With HSE06, we obtain for CuAgHf in I4mm a volume of 17 Å³ per atom.

With OFR2, we obtain for GaIn2P2As in C2 (remark: doubtful: it includes the strain energy of another functional's geometry) an energy of formation of -0.3 eV per atom.

Calculations on HfTiSb in I4/mmm with rev-vdW-DF2 yield a volume of 21 Å³ per atom.

With rVV10, we obtain for lead(IV) chloride in I-42m (pressurized to 3 GPa) (remark: without LO-TO splitting) a top optical phonon of 323 cm⁻¹.